Computed values

With HSE06, we obtain for an O vacancy holding one H in amorphous In-Ga-Zn oxide (In:Ga:Zn = 1:3:2) (mean over 3 sites with 3 Ga around the site) (remark: a learned potential made the glass; not checked against measurements; the RPA puts such levels lower in energy; some of its traps are shallow in r2SCAN, and may ionise in a larger cell) a (-/+) defect level below the bottom of the conduction band of -0.11 eV and an EC − ε(+1/-1) after any downhill hop in each charge state of -0.26 eV.

Calculations on V_Si–Ga_Si in Si (charge 0, spin 1/2, about Cs symmetry, nucleus: Si with 3 Si at 2.37 to 2.44 Å, 3.73 Å from the atom with the most spin, mean of 2 alike) with DD-PBE0 on HSE06 geometries yield a spin-up minus spin-down electron count in the atom's Voronoi cell of 0.048 electrons.

With r2SCAN on r2SCAN+rVV10 geometries, we obtain for the reaction Si-O + HF → Si-F + H-O of one molecule with one Si-O bond in carbon-doped oxide (SiCOH) with one CH3 per Si (amorphous Si22C22O33H66 model) (attack on Si bonded to 2 O and 2 C, cleaving one 1.64 Å bond to O that bridges 2 Si at 137°, site chosen for low TS energy) (remark: barely checked against measurements; the glass is a bond-switching model; probably about 0.2 eV too low, to judge by coupled cluster on molecules; the highest of 2 saddles) an E(TS) − E(free molecule) − E(empty glass) of 0.70 eV and an activation energy Ea from the lowest-energy pre-reaction state at the bond of 1.09 eV.

With r2SCAN+rVV10, we obtain for Hf0.5Zr0.5O2 + 6.25 at.% Lu + 6.25 at.% Ta (cation basis), orthorhombic Pbca, antipolar (cell and ions relaxed to zero stress, single Hf14Zr14Lu2Ta2O64 SQS cell) a V per cation of 33.27 Å³.

With HSE06 on r2SCAN geometries, we obtain for BaTiO3 [P4mm] (tetragonal perovskite structure, in shear on (001) along [010], other stresses relaxed) (remark: the same calculation in r2SCAN missed its lab check; in r2SCAN the structure is unstable, or nearly so, even before it's strained; earlier instabilities weren't tested) an ideal shear strength τ_max (estimated at the strain where the r2SCAN stress peaks) of 8.41 GPa.

Calculations on the reaction N-H* + Mo(NMe2)4 → N-Mo(NMe2)3* + HNMe2 (Mo(NMe2)4 = tetrakis(dimethylamido)molybdenum) on AlN(0001) fully covered by NH2 and NH3 in a 3:1 ratio, one per top Al site (A = 1.00 nm² per cell) with r2SCAN+rVV10 (remark: not checked against measurements; the polar slab has an unscreened field) yield a net reaction energy with reactants and products at infinite separation and the surface annealed of -0.44 eV.

With harmonic transition-state theory on rev-vdW-DF2, we obtain for the reaction Cu(hfac)2* → Cu(CF3C(O)CC(CF3)O)(hfac)* + H* on Al-terminated θ-CuAl2(001) (hfac: hexafluoroacetylacetonate) (remark: this method missed its lab check on barriers; the surface itself rearranges; it probably has a faster way to split) a base-10 logarithm of the forward reaction rate constant in s⁻¹ at 200 °C of -8.8, a base-10 logarithm of the forward reaction rate constant in s⁻¹ at 300 °C of -4.9, a base-10 logarithm of the forward reaction rate constant in s⁻¹ at 400 °C of -2.2, a log10 of the reverse rate constant in s⁻¹ at 300 °C, per site at unit coverages of 0.1 and a log10 of the reactive uptake coefficient per gas-surface collision at T = 300 °C of 0.0.

With r2SCAN, we obtain for an O atom (bonded to 4 Zn; 3.17 Å from the defect) at an O vacancy (charge +2; the missing O was bonded to 1 In and 3 Zn; nearest metals In at 2.1 Å, Zn at 2.3 Å, Zn at 2.7 Å, Zn at 3.1 Å and Zn at 3.2 Å) in a-In-Zn-O (cation ratio In:Zn = 1:3) (remark: such values missed their lab check; a learned potential made the glass; the sign means little, as η is near 1) a ¹⁷O quadrupolar coupling constant C_Q of -2.35 MHz and an EFG asymmetry parameter η of 0.96.

With RPBE on rescaled r2SCAN geometries, we obtain for a free-standing (111) nanofilm (thickness 0.67 nm) of Ir [Fm-3m] (thickness: 3 atomic layers, adsorbate: O (ordered, top side only), coverage: 7.8 atoms/nm²) (remark: this method missed its lab check on elements' work functions) a work function Φ averaged over both faces of 5.63 eV.

With transition-state theory on rev-vdW-DF2//r2SCAN+rVV10, we obtain for the reaction BuCCH → C6H9* + H* (by C-H scission, opening one of the surface's Si-N bonds; BuCCH = 1-hexyne) on amorphous Si3N4 with 4.3 NH2 and 4.3 NH per nm² (1.16 nm² cell, gas at 10 Pa) (remark: this method missed its lab check on sticking probabilities; its edge-sharing tetrahedra may be unusually reactive; one patch of a glass that a learned potential made; the product can fall back, so it assumes a further step that takes 1 s; the slab has a lower form) a base-10 logarithm of the per-site net rate in s⁻¹ at 150 °C, assuming no competing reactions of -12.3, a base-10 logarithm of the per-site net rate in s⁻¹ at 250 °C, assuming no competing reactions of -10.5, a base-10 logarithm of the per-site net rate in s⁻¹ at 350 °C, assuming no competing reactions of -10.8 and a base-10 logarithm of the per-site net rate in s⁻¹ at 450 °C, assuming no competing reactions of -11.1.

With r2SCAN, we obtain for a Ga atom (bonded to 4 O; 3.35 Å from the defect) at an O vacancy holding two H (charge +2; as one H on metal and a hydroxyl; the missing O was bonded to 2 In and 2 Zn; nearest metals Zn at 1.9 Å, Zn at 2.0 Å, In at 2.3 Å, In at 2.7 Å and Ga at 3.5 Å) in low-density amorphous InGaZnO4 (5.24 g/cm³) (remark: such values missed their lab check; a learned potential made the glass) a ⁷¹Ga C_Q of 12.2 MHz and an EFG asymmetry parameter η of 0.51.

Calculations on InGaZnO4:Hf (R3m, 25% substitution on the In site, [Hf] = 3.1×10²¹ cm⁻³) (periodically doped crystal, Ga and Zn segregated by layer, neutral dopants, cell held at the pristine r2SCAN size and shape, no spin-orbit interaction) with r2SCAN (remark: the same calculation in HSE06 missed its lab check) yield a Fermi energy referenced to the VBM of 3.658 eV, a doping-induced increase in optical bandgap of 1.914 eV, an optical effective mass of the conduction electrons of 0.707 m0 and an ωp (unscreened) of 2.45 eV.

With r2SCAN+rVV10, we obtain for a surface O atom (bonded to 2 Ru, and to Si of the adsorbate; 0.6 Å above the adsorbate-free surface's top heavy atom) beside reacted SiH2Cl2 (split into ClHSi (on O and Ru), H (on Ru) and Cl (on Ru)) on Ru(0001)-p(2×2)-O (θ = 1/4, hcp sites) (surface coverage 0.99 nm⁻²) (remark: other products may be lower) a distance from O to its nearest bonded Ru neighbour of 2.14 Å, a largest bonded O–Ru distance of 2.32 Å and an interatomic distance of the O-Si bond (substrate to adsorbate) of 1.66 Å.

With HSE06, we obtain for H interstitial close to the Si(110)/SiO2 interface (interface 1, 2.2 Å deep in Si, 2 bonded Si neighbours when charged +1, 1 when charged -1) (remark: one site in one model; this method missed its lab check) an energy of the +1/-1 charge transition level above the valence-band maximum of silicon of 0.93 eV, a thermodynamic transition level (+1/-1), energy below the conduction band minimum of Si of 0.19 eV, a Fermi level above the amorphous SiO2 VBM at which charge states +1 and -1 have equal formation energy of 4.47 eV and an E_CBM(a-SiO2) − ε(+1/-1) of 3.00 eV.

With LC-ωPBE-D3(BJ)/SMD//B3LYP-D4 with no outer waters and a literature proton hydration energy, we obtain for the binding of HSO4⁻ to [Ta(SO4)(OH)3(H2O)2] in water with uptake of one H⁺ to form [Ta(SO4)2(OH)(H2O)3] and H2O (ligand, in any protonation state: sulfate) (remark: not checked against measurements, and ωB97M-V/SMD's mean absolute error on binding constants is 8.1 log units) a log Keq at 25 °C of -8.6.

Calculations on the aqueous equilibrium [ZrF(H2O)7]³⁺ + F⁻ ⇌ [ZrF2(H2O)6]²⁺ + H2O with PBE0-D3(BJ)/SMD//B3LYP-D4 with 12 explicit outer waters (remark: the same calculation in ωB97M-V/SMD missed its lab check; the method's mean absolute error on like measurements is 2.2 log units) yield a decadic logarithm of the complexation constant at 25 °C of 8.8.

Calculations on the reaction BH3(g) → BH2* + H* (dissociative adsorption; BH2 goes to the Ge atom and H to the Si atom) at the two atoms of one dimer (bare Si and bare Ge) on otherwise H-covered Si(001)-2×1 (2.36 nm² cell) with r2SCAN+rVV10 (remark: not checked against measurements) yield a binding energy before reaction (negative if bound) of -2.01 eV.

Calculations on Co diffusing interstitially in Ta [Im-3m] with r2SCAN yield a Bader charge of Co in the lowest-energy configuration of -1.32 e, a Co magnetic moment in the lowest-energy configuration of 0.0 Bohr magnetons, a ΔV_rel (ground state) of 16.3 Å³ and a shortest Co-Ta distance in the lowest-energy state of 2.19 Å.

With rev-vdW-DF2, we obtain for H2* → 2 H* on Cu(111) (remark: not checked against measurements) a reaction energy for separately adsorbed reactants and products of -0.37 eV.

Calculations on the third TS of the aqueous TiF3-OTi(OH)3 + H3PO4 reaction (Ti-O bond-breaking pathway, cluster model of TiO2) (3 further explicit waters, etchant at 1 mol/L, a path on which the metal first binds the new group; at this point: Ti-O breaks) with B3LYP-D4/C-PCM yield a Ti–O distance to the leaving group of 3.084 Å and a magnitude of the imaginary frequency ν‡ of 78 cm-1.

With ωB97X-D3(BJ), we obtain for gaseous InMe2F⁺ (doublet, cation of: fluorodimethylindium) a Hirshfeld atomic charge of In of 0.94 e, a minimum Hirshfeld partial charge on any one CH3 ligand of 0.09 e, a q_max (Hirshfeld, single CH3 ligand) of 0.26 e, a Hirshfeld atomic charge of F of -0.28 e, a Hirshfeld Nα − Nβ for the In atom of 0.13 and a min. Hirshfeld spin pop., single CH3 ligand of 0.10.

Calculations on Ca-Hf co-doped wurtzite GaN with 16.7% Ca and 16.7% Hf on the cation sites (cell and ions relaxed to zero stress, single Ga32Ca8Hf8N48 SQS cell) with r2SCAN+rVV10 (remark: not checked against measurements) yield an electromechanical coupling coefficient k_t² of 7.1 %.

With transition-state theory on rev-vdW-DF2//r2SCAN+rVV10, we obtain for the reaction SiH2* → SiH* + H* (decomposition of an adsorbed fragment; the group's H moves to a surface Ge atom that is bonded to its site) bridging neighbouring atoms of two dimers in one row (Ge and Ge) on otherwise clean Ge(001)-2×1 under −1.5% in-plane strain (A = 2.48 nm² per surface cell) (remark: r2SCAN+rVV10 missed its lab check on barriers) a log₁₀ of the first-order rate constant for barrier crossing at 300 °C, in s⁻¹ of 4.1, a log₁₀ of the first-order rate constant for barrier crossing at 400 °C, in s⁻¹ of 5.5 and a log₁₀ of the first-order rate constant for barrier crossing at 500 °C, in s⁻¹ of 6.5.

Calculations on P_O in beta-Ga2O3 (charge +2, spin 1/2, on the O site with 3 Ga at a mean 1.91 Å, about C1 symmetry, nucleus: O with 3 Ga at 1.85 to 1.95 Å, 2.76 Å from the atom with the most spin) with HSE06 (remark: this charge is never the stable one) yield a p-orbital spin population in the atom's PAW sphere of 0.031 electrons.